First-principles data

the reaction tmm* → CH2C(CH)CH2* + H* on Ru(10-11) (tmm: trimethylenemethane) was studied in rev-vdW-DF2, where its C-H distance in the transition state (breaking bond) equals 1.65 Å, its magnitude of the transition state's imaginary frequency (rigid slab) equals 832 cm-1, its net Bader charge on the adsorbate in the transition state equals -0.60 e and its zero-point correction to the forward barrier equals -0.12 eV.
Within rev-vdW-DF2, *CH₃CHOH → *CH₂CHOH + *H over Co(0001) is found to have a C-H distance in the transition state (breaking bond) of 1.46 Å, a magnitude of the transition state's imaginary frequency (rigid slab) of 839 cm-1, a net Bader charge on the adsorbate in the transition state of -0.31 e and a zero-point correction to the forward barrier of -0.15 eV.
cyclo[C(CHCH)CHCHCHCH]* → cyclo[C(CHC)CHCHCHCH]* + H* on Rh(111) was studied in rev-vdW-DF2, where its C-H distance in the transition state (breaking bond) equals 1.59 Å, its magnitude of the transition state's imaginary frequency (rigid slab) equals 803 cm-1, its net Bader charge on the adsorbate in the transition state equals -0.42 e and its zero-point correction to the forward barrier equals -0.14 eV.
the surface reaction Ir(CH₂CHCH₂)₂* + O* ⟶ Ir(CH₂CHCH₂)(CH₂CCH₂)* + OH* on the Ir(211) slab was studied in rev-vdW-DF2, where its C-H distance in the transition state (breaking bond) equals 1.34 Å, its H-O distance in the transition state (forming bond) equals 1.29 Å, its magnitude of the transition state's imaginary frequency (rigid slab) equals 1401 cm-1, its net Bader charge on the adsorbate in the transition state equals -0.90 e and its zero-point correction to the forward barrier equals -0.12 eV.
Within rev-vdW-DF2, the reaction CH2CHCHCCH2* → CH2CCHCCH2* + H* on Mo(111) is found to have a C-H distance in the transition state (breaking bond) of 1.48 Å, a magnitude of the transition state's imaginary frequency (rigid slab) of 1016 cm-1, a net Bader charge on the adsorbate in the transition state of -1.79 e and a zero-point correction to the forward barrier of -0.18 eV.
conversion of surface-bound cyclo[CCHCHCHCHCH] to cyclo[CCHCHCCHCH] by O adatoms, with OH* as co-product, on W(110) was studied in rev-vdW-DF2, where its C-H distance in the transition state (breaking bond) equals 1.63 Å, its H-O distance in the transition state (forming bond) equals 1.16 Å, its magnitude of the transition state's imaginary frequency (rigid slab) equals 1062 cm-1, its net Bader charge on the adsorbate in the transition state equals -2.31 e and its zero-point correction to the forward barrier equals -0.16 eV.